Calculated properties

RuSb$_{2}$Te in No. 2 | r²SCAN | total magnetic moment per atom 0.00 Bohr magnetons per atom
Y$_{5}$I in No. 164 | r²SCAN | total magnetic moment per atom 0.16 Bohr magnetons per atom
PbZrSi2O8 in I-4m2 | r2SCAN+rVV10 | total magnetic moment per atom 0.00 Bohr magnetons per atom
LaTc$_{4}$Si$_{2}$ in No. 65 | GGA-PBE | total magnetic moment per atom 0.00 Bohr magnetons per atom
RaPTe$_{3}$ in No. 14 | r2SCAN+rVV10 | total magnetic moment per atom 0.00 Bohr magnetons per atom
silver subfluoride (Ag$_{2}$F) | r2SCAN+rVV10 | total magnetic moment per atom 0.00 Bohr magnetons per atom
RhTeI in No. 164 | vdW-DF-cx | total magnetic moment per atom 0.00 Bohr magnetons per atom
MgRuSi in No. 129 | r²SCAN | total magnetic moment per atom 0.00 Bohr magnetons per atom
V$_{3}$Zn$_{2}$Al$_{7}$ in No. 123 | r²SCAN | total magnetic moment per atom 0.00 Bohr magnetons per atom
KCoS$_{2}$ in No. 129 | GGA-PBE | total magnetic moment per atom 0.00 Bohr magnetons per atom
ErP (erbium phosphide) in No. 225 | r²SCAN (remark: 4f moments left out) | total magnetic moment per atom 0.00 Bohr magnetons per atom
LaPtP in No. 109 | r2SCAN+rVV10 | total magnetic moment per atom 0.00 Bohr magnetons per atom
Sc$_{2}$Ni in No. 189 | r²SCAN | total magnetic moment per atom 0.00 Bohr magnetons per atom
Na2HfF6 in C2/c | r²SCAN | total magnetic moment per atom 0.00 Bohr magnetons per atom
CaPtAl$_{4}$Si$_{2}$ in No. 164 | r²SCAN | total magnetic moment per atom 0.00 Bohr magnetons per atom
Tm$_{5}$Pd$_{2}$Sb in No. 140 | r²SCAN (remark: 4f moments left out) | total magnetic moment per atom 0.00 Bohr magnetons per atom